With ωB97M-V/SMD//B3LYP-D4 with no outer waters, we obtain for the monocation [GeCl(H2O)2]⁺ in water solution (trigonal pyramidal, singlet) a Wiberg bond order from Ge to Cl of 0.91 and a Wiberg bond order from Ge to water of 0.45. Calculations on the [GeCl6]²⁻ dianion in the aqueous phase (octahedral, singlet) with ωB97M-V/SMD//B3LYP-D4 with no outer waters yield a Wiberg bond order from Ge to Cl of 0.61.